Calculated properties

yttrium calcium oxoborate (Cm) by r²SCAN -> shear modulus G 45 GPa, tensile modulus 119 GPa
beryllium hydroxide (P212121) by r²SCAN -> shear modulus G 42 GPa, tensile modulus 101 GPa
AgZn2GaSe4 (I-4) by r²SCAN -> shear modulus G 24 GPa, tensile modulus 63 GPa
Cs2Mg2Te3 (C2/m) by r2SCAN+rVV10 -> shear modulus G 10 GPa, tensile modulus 25 GPa
Cu7Mn11O24 (P1) by r2SCAN+U -> shear modulus G 58 GPa, tensile modulus 157 GPa
ScFe4Al8 (I4/mmm) by r²SCAN -> shear modulus G 90 GPa, tensile modulus 218 GPa
Ca2OI2 (Ibam) by r2SCAN+rVV10 -> shear modulus G 8 GPa, tensile modulus 22 GPa
SrCaMgAs2 (Cmc21) by r2SCAN+rVV10 -> shear modulus G 31 GPa, tensile modulus 76 GPa